Formula; System; Method; Remark; Result
the gas-phase reaction HfCl4 + cyclo[OSiH2OSiH2] → Hf(OSiH2OSiH2Cl)Cl3; "second reactant: a molecular model of a siloxane ring of two Si; surface modeled: silica"; ωB97X-D3(BJ); the new group bends back onto the metal, which a surface may not allow; "Hf-Cl distance (broken bond, in the product) 2.95 Å; Hf-Cl Mayer bond order (broken bond, in the product) 0.22; Hf-O distance (new bond in the product) 1.92 Å; Hf-O Mayer bond order (new bond in the product) 1.04; Si-Cl distance (new bond in the product) 2.09 Å; Si-Cl Mayer bond order (new bond in the product) 0.99"
transition state of the gas-phase reaction HfCpCl3 + cyclo[CH2SiH2CH2SiH2] → Hf(CH2SiH2CH2SiH2Cl)CpCl2; "singlet path; second reactant: a molecular model of a carbosilane ring of two Si; surface modeled: a low-k organosilicate"; ωB97X-D3(BJ); another of the model's groups binds in the highest saddle, which may lie too low; "Hf-Cl distance (breaking bond) 2.60 Å; Hf-Cl Mayer bond order (breaking bond) 0.50; Si-C distance (breaking bond) 2.17 Å; Si-C Mayer bond order (breaking bond) 0.63; Hf-C distance (forming bond) 2.51 Å; Hf-C Mayer bond order (forming bond) 0.44"
gaseous HfCl3(OCH2CF3); name: trichloro(2,2,2-trifluoroethoxo)hafnium; ωB97X-D3(BJ); -; "Hf-Cl distance (center to ligand) 2.333 Å; Hf-O distance 1.893 Å; Cl-Hf-Cl angle 110 degrees; smallest Cl-Hf-O angle 108 degrees; largest Cl-Hf-O angle 109 degrees"
the product complex of the gas-phase ligand exchange HfCl4 + Al(CH3)3 → Hf(CH3)Cl3 + Al(CH3)2Cl; singlet; ωB97X-D3(BJ); -; "Hf-Cl distance (bond that the reaction breaks) 2.56 Å; Hf-Cl Mayer bond order (bond that the reaction breaks) 0.57; Al-C distance (bond that the reaction breaks) 4.26 Å; Al-C Mayer bond order (bond that the reaction breaks) 0.00; Hf-C distance (bond that the reaction forms) 2.16 Å; Hf-C Mayer bond order (bond that the reaction forms) 1.17"
the transition state of the gas-phase reaction HfCpCl3 + Si(NH2)4 → Hf(NH2)CpCl2 + SiCl(NH2)3; "singlet path; second reactant: a molecular model of an amino group; surface modeled: silicon nitride"; ωB97X-D3(BJ); another of the model's groups binds in the highest saddle, which may lie too low; "Hf-Cl distance (breaking bond) 3.72 Å; Hf-Cl Mayer bond order (breaking bond) 0.18; Si-N distance (breaking bond) 1.78 Å; Si-N Mayer bond order (breaking bond) 0.96; Hf-N distance (forming bond) 2.31 Å; Hf-N Mayer bond order (forming bond) 0.56"
product complex of the gas-phase reaction HfCp2Cl2 + cyclo[NHSiH2NHSiH2] → Hf(cyclo[NSiH2NHSiH2])Cp2Cl + HCl; "singlet; second reactant: a molecular model of a silazane ring of two Si; surface modeled: silicon nitride"; ωB97X-D3(BJ); -; "Hf-Cl distance (bond that the reaction breaks) 3.99 Å; Hf-Cl Mayer bond order (bond that the reaction breaks) 0.12; H-N distance (bond that the reaction breaks) 1.71 Å; H-N Mayer bond order (bond that the reaction breaks) 0.09; Hf-N distance (bond that the reaction forms) 2.10 Å; Hf-N Mayer bond order (bond that the reaction forms) 0.84"
the transition state of the gas-phase reaction HfCl4 + SiH3OSiOSiH3 → Hf(SiCl(OSiH3)2)Cl3; "singlet path, step 1 of 2; second reactant: a molecular model of a twofold Si, which is a silylene; surface modeled: silica"; ωB97X-D3(BJ); -; "Hf-Cl distance (bond that the reaction breaks) 2.43 Å; Hf-Cl Mayer bond order (bond that the reaction breaks) 0.84; Hf-Si distance (bond that the reaction forms) 2.76 Å; Hf-Si Mayer bond order (bond that the reaction forms) 0.61; Si-Cl distance (bond that the reaction forms) 2.72 Å; Si-Cl Mayer bond order (bond that the reaction forms) 0.28"
the gas-phase reaction HfCpCl3 + cyclo[NHSiH2NHSiH2] → Hf(cyclo[NSiH2NHSiH2])CpCl2 + HCl; "second reactant: a molecular model of a silazane ring of two Si; surface modeled: silicon nitride"; ωB97X-D3(BJ); -; "Hf-Cl distance (reacting bond in the first reactant) 2.35 Å; Hf-Cl Mayer bond order (reacting bond in the first reactant) 1.10; Hirshfeld charge on the Hf in the first reactant 0.56 e"
gaseous HfCl(OMe)⁺; doublet, cation of: chloro(methoxo)hafnium; ωB97X-D3(BJ); -; "Hf-Cl distance 2.262 Å; Hf-O distance 1.822 Å; Cl-Hf-O angle 111 degrees"
gas-phase reaction HfCl4 + SiH(OSiH3)3 → Hf(Si(OSiH3)3)Cl3 + HCl; "second reactant: a molecular model of a hydride; surface modeled: silica"; ωB97X-D3(BJ); -; "Hf-Cl distance (reacting bond in the first reactant) 2.31 Å; Hf-Cl Mayer bond order (reacting bond in the first reactant) 1.17; Hirshfeld charge on the Hf in the first reactant 0.66 e; H-Si distance (reacting bond in the second reactant) 1.47 Å; H-Si Mayer bond order (reacting bond in the second reactant) 0.97"
the gas-phase reaction HfCpCl3 + SiH(OSiH3)3 → Hf(Si(OSiH3)3)CpCl2 + HCl; "second reactant: a molecular model of a hydride; surface modeled: silica"; ωB97X-D3(BJ); -; "Hf-Cl distance (reacting bond in the first reactant) 2.35 Å; Hf-Cl Mayer bond order (reacting bond in the first reactant) 1.10; Hirshfeld charge on the Hf in the first reactant 0.56 e; H-Si distance (reacting bond in the second reactant) 1.47 Å; H-Si Mayer bond order (reacting bond in the second reactant) 0.97"
gaseous HfCl3I⁻; doublet, anion of: trichloroiodohafnium; ωB97X-D3(BJ); -; "Hf-Cl distance (center to ligand) 2.408 Å; Hf-I distance 2.768 Å; smallest Cl-Hf-Cl angle 98 degrees; largest Cl-Hf-Cl angle 138 degrees; smallest Cl-Hf-I angle 96 degrees; largest Cl-Hf-I angle 138 degrees"
gaseous HfCl(OMe)3; -; PBE0-D3(BJ); -; "Hf-Cl distance (centre to ligand) 2.370 Å; Hf-O distance (centre to ligand) 1.898 Å; intrinsic atomic orbital charge on the central Hf 1.50 e; Bader charge on the central Hf 2.62 e"
the reactant complex of the gas-phase reaction HfCp2Cl2 + SiF(OH)(OSiH3)2 → Hf(OSiF(OSiH3)2)Cp2Cl + HCl; "singlet; second reactant: a molecular model of a silanol beside a fluoride; surface modeled: silica"; ωB97X-D3(BJ); -; "Hf-Cl distance (bond that the reaction breaks) 2.45 Å; Hf-Cl Mayer bond order (bond that the reaction breaks) 0.86; H-O distance (bond that the reaction breaks) 0.97 Å; H-O Mayer bond order (bond that the reaction breaks) 0.89; Hf-O distance (bond that the reaction forms) 4.40 Å; Hf-O Mayer bond order (bond that the reaction forms) 0.00"
transition state of the gas-phase reaction HfCpCl3 + Si(OH)(CH3)(OSiH3)2 → Hf(OSi(CH3)(OSiH3)2)CpCl2 + HCl; "singlet path; second reactant: a molecular model of a silanol beside a methyl; surface modeled: a low-k organosilicate"; ωB97X-D3(BJ); -; "Hf-Cl distance (breaking bond) 2.88 Å; Hf-Cl Mayer bond order (breaking bond) 0.40; H-O distance (breaking bond) 1.43 Å; H-O Mayer bond order (breaking bond) 0.17; Hf-O distance (forming bond) 2.04 Å; Hf-O Mayer bond order (forming bond) 0.74"
gas-phase reaction HfCp2Cl2 + SiH(NH2)3 → HfHCp2Cl + SiCl(NH2)3; "second reactant: a molecular model of a hydride on nitride; surface modeled: silicon nitride"; ωB97X-D3(BJ); -; "Hf-Cl distance (reacting bond in the first reactant) 2.41 Å; Hf-Cl Mayer bond order (reacting bond in the first reactant) 1.03; Hirshfeld charge on the Hf in the first reactant 0.51 e; Si-H distance (reacting bond in the second reactant) 1.49 Å; Si-H Mayer bond order (reacting bond in the second reactant) 0.95; Hirshfeld charge on the Si in the second reactant 0.42 e"